CuHg2GaS4 [I-4] | DFT-HSE06 | Young's modulus 69 GPa | shear modulus 26 GPa | bulk modulus 68 GPa
Na$_3$Ca$_3$AlAs$_4$ [P6$_3$mc, hexagonal] | DFT-HSE06 | Young's modulus 57.1 GPa | shear modulus 23 GPa | bulk modulus 39 GPa | universal index of elastic anisotropy 0.12
YAuS$_2$ [P6$_3$/mmc, hexagonal] | DFT-HSE06 | Young's modulus 36.7 GPa | shear modulus 13 GPa | bulk modulus 60 GPa
Ag$_2$CdGeSe$_4$ [I-4, tetragonal] | DFT-HSE06 | Young's modulus 41.3 GPa | shear modulus 15 GPa | bulk modulus 49 GPa | universal index of elastic anisotropy 0.74
BiInS2 [P21/m] | DFT-HSE06 | Young's modulus 41.9 GPa | shear modulus 16 GPa | bulk modulus 47 GPa